Crystal; Symmetry; Method; Atomic volume [Å³ per atom]
Mg3Mn2N4; Cm; DFT (r2SCAN); 10.5
CoIBr; Cc, #9; r2SCAN+U; 35.2
Ag2OF2; I-4m2; DFT (r2SCAN); 14.3
BiNi2TiO6; C2/m; r2SCAN+U+rVV10; 12.8
CaSnC2O6; P-1, #2; DFT (r2SCAN); 13.1
WNb5CrO4; P4/mmm, #123; DFT (r2SCAN); 13.2
Cu2TiO4; P-1; DFT (r2SCAN); 10.8
Ni3ZnO4; P4/mmm, #123; r2SCAN+U; 9.3
Ga3Co2MnGe2; R-3m, #166; DFT (r2SCAN); 14.7
Sr2GeTcO6; Fm-3m, #225; DFT (r2SCAN); 11.8
Fe2Zn11O14; R3m, #160; r2SCAN+U; 11.6
As2TeSe2; R-3m; rev-vdW-DF2; 24.8